formula & symmetry & case & functional & remark & result \\
\hline
gas-phase dissociation LaCp2Br⁺ → LaCpBr⁺ + Cp & - & - & ωB97M-V//ωB97X-D3(BJ) & not checked against measurements & dissociation energy at 0 K 1.56 eV \\
reaction of the F⁻ anion with SiF$_{3}$–OSi(OH)$_{3}$ (model compound for SiO$_{2}$) that cleaves the Si–O linkage in water & - & extra explicit waters: 6, etchant: 1 M, mechanism: associative, path: alternative to the lowest found & LC-ωPBE-D3(BJ)/SMD//B3LYP-D4 & this method missed its lab check & Gibbs free energy of activation ΔG‡ at 25 °C for the greatest climb from the reactants or any previously reached minimum 33.0 kJ mol⁻¹ \\
O-modified Cu(111) (9.1 O nm⁻² added to the bare surface) & - & recoil ejection of O from the surface, topmost O, bonded to 3 Cu atoms of the slab, initial velocity along the outward normal, 0.66 nm² supercell, T = 0 K & r2SCAN molecular dynamics & this method missed its lab check on differences between elements' cohesive energies; from the kinematics of one elastic head-on hit from behind, so not a sputtering threshold & kinematic minimum of the He ion energy for producing the threshold recoil 10.5 eV; kinematic minimum of the Ne ion energy for producing the threshold recoil 6.83 eV; kinematic minimum of the Ar ion energy for producing the threshold recoil 8.25 eV; kinematic minimum of the Kr ion energy for producing the threshold recoil 12.5 eV; kinematic minimum of the Xe ion energy for producing the threshold recoil 17.4 eV; threshold electron energy for knock-on ejection 47.0 keV \\
amorphous In-Ga-Zn oxide (In:Ga:Zn = 3:2:1) & - & O atom (bonded to 2 In and 1 Ga; to 3 In and 1 Ga without the defect; 3.22 Å from the defect) at an O vacancy (charge +2; the missing O was bonded to 2 In and 1 Ga; nearest metals Ga at 2.3 Å, In at 2.5 Å, In at 2.6 Å, Zn at 2.9 Å and In at 3.1 Å) & DFT (r2SCAN) & not checked against measurements; a learned potential made the glass; without the cell's charged background, about 0.2 eV higher per unit of positive charge; with the core hole its sign may differ & O 1s binding energy shift in the initial-state approximation, relative to the O mean in the pristine film 0.03 eV; initial-state ΔBE(O 1s) vs. the same atom without the defect -0.27 eV \\
HfO$_{2}$ (amorphous, 6.7 surface F per nm²) & - & F atom (bonded to 2 Hf of the surface) of reacted F2 (split into 2 × F (on Hf)), surface coverage 0.84 nm⁻² & HSE06 ΔSCF on r2SCAN+rVV10 geometries & not checked against measurements; one small patch, and a learned potential made the glass; the surface is metastable, as it has a lower form; other products may be lower & F 1s core-level shift with respect to F bound to another F in gaseous F$_{2}$ -6.70 eV \\
cubic Y2O3 & Ia-3 & Ir on Y's site, on the 8a site with 6 O neighbours at a mean 2.28 Å & DFT (r2SCAN) & the spin is unsure & number of unpaired spins in charge state -4 0.0 \\
cubic La$_{2}$O$_{3}$ & - & Cl$_{\mathrm{i}}$ center, chemical potentials referenced to the elemental phases & r2SCAN with HSE06 band edges & a lower state may be missing; the guest may have taken a host atom's site; not checked against measurements & ΔH$_{f}$ (E$_{F}$ = E$_{VBM}$ + E$_{g}$/2) -0.02 eV; ground-state defect charge for E$_{F}$ − E$_{V}$ = E$_{g}$/2 -1 e \\
H⁺ release from [Hf(C$_{4}$H$_{4}$O$_{6}$)(H$_{2}$O)$_{6}$]²⁺ yielding [Hf(C$_{4}$H$_{3}$O$_{6}$)(H$_{2}$O)$_{5}$]⁺ + H$_{2}$O in water & - & ligand, in any protonation state: L-tartrate & r2SCAN-D4/SMD//B3LYP-D4 with 12 explicit outer waters & the same calculation in ωB97M-V/SMD missed its lab check; the method's mean absolute error on like measurements is 2.6 log units & acid dissociation constant (pKa) at 25 °C -4.0 \\
the reaction HfNI3* → HfNI2* + I* on Hf/N-terminated HfN(100) & - & - & harmonic transition-state theory on r2SCAN+rVV10//rev-vdW-DF2 & the same calculation in rev-vdW-DF2 missed its lab check on barriers; the saddle has no imaginary mode on a rigid slab & lg(k$_{fwd}$/s⁻¹) at 200 °C 8.6; lg(k$_{fwd}$/s⁻¹) at 300 °C 9.3; lg(k$_{fwd}$/s⁻¹) at 400 °C 9.7; log10 of the site-normalized backward rate constant in s⁻¹ at unit coverages, 300 °C 10.7 \\
protonolysis reaction TaH$_{3}$Cl$_{2}$(g) + H$_{2}$(g) → TaH$_{4}$Cl(g) + HCl(g) & - & - & ωB97X-D3(BJ) & - & d(Ta-Cl) for the reacting bond of reactant 1 2.26 angstrom; Mayer bond index for the Ta-Cl bond that reacts in the first reactant 1.21; atomic charge of Ta in the first reactant from Hirshfeld population analysis 0.52 e; interatomic distance of the second reactant's H–H bond involved in the reaction 0.76 angstrom; MBO(H–H) for the reacting bond in the second reactant 1.00 \\
initially bare tetragonal SrTiO3(001), SrO-ended, after replacing 0.8 O per nm² by 2 Cl each & - & reaction O(surface) + Cl2(g) → 2 Cl(surface) + 1/2 O2(g), 1.21 nm² cell & HSE06//r2SCAN+rVV10 & not checked against measurements & mean reaction energy between zero coverage and this coverage -2.90 eV \\
a single Mn adatom on Ru(10-10) & - & - & transition-state theory on PBEsol & the same calculation in r2SCAN+rVV10 missed its lab check on barriers & surface-diffusion hop rate per path, second-lowest-barrier direction, 25 °C 1.3e-05 s⁻¹; surface-diffusion hop rate per path, second-lowest-barrier direction, 100 °C 0.040 s⁻¹; surface-diffusion hop rate per path, second-lowest-barrier direction, 250 °C 370 s⁻¹; surface-diffusion hop rate per path, second-lowest-barrier direction, 400 °C 58000 s⁻¹ \\
diamond cubic Si & Fd-3m & In on Si's site next to S on Si's site, net spin 0 μB at charge +1 and 1 μB at charge 0 & DD-r2SCAN & such values missed their lab check & emission linewidth at 0 K for electron capture by the +1 charge state 0.07 eV; PL band width W(0 K) for hole capture by the 0 state 0.08 eV \\
the reaction Zn(C2H5)(acac)* → Zn(C2H5)* + acac* on Co(0001) & - & acac: acetylacetonate & rev-vdW-DF2 & this method missed its lab check; a bond is so stretched that an adsorbate may be little more than its pieces; the path may not begin at the reactant's pose; no saddle, as the path falls straight to the products; the top lies below the separated reactants or products & barrier along the proposed path, relative to the adsorbed reactant -0.05 eV \\
bond-breaking step CH$_{3}$CH$_{2}$I* → CH$_{3}$CHI* + hydrogen adatom on molybdenum (110) with a preadsorbed CH$_{2}$CHCHCH$_{2}$ density of 1.8 nm⁻² & - & cell cross-section 1.12 nm^2 & harmonic transition-state theory on RPBE//rev-vdW-DF2 & the layer has a lower arrangement that the search missed; any barrier to entering the layer is left out; only an estimate, as no saddle converged; may be too fast, as any rise to the separated fragments isn't counted; a reactant or product has no intact minimum; further bonds break past the saddle & log10 of the reactive uptake coefficient at 300 °C, excluding site blocking by the layer -4.6 \\
InAs(110) surface without adsorbates & - & reaction Sn (adatom) + In (top layer) → Sn (top layer) + In (adatom) (incorporation of an adatom), periodic surface cell, 1.57 nm² & HSE06-D3(BJ)//r2SCAN+rVV10 & not checked against measurements & ΔE of incorporation (negative = energetically favorable) -0.50 eV \\